* MnP-type molybdenum monoarsenide(100) surface, 6.1 Å thick layer: DFT-PBE density of states N(E) averaged over approximately E_F ± 0.2 eV 0.814 states/eV per atom
* Hg2ZnS2Se in P3m1, #156, neutral vacancy on the selenium sublattice, 24-atom cell, chemical potentials of the pure elements: DFT-PBE energy of formation 1.26 eV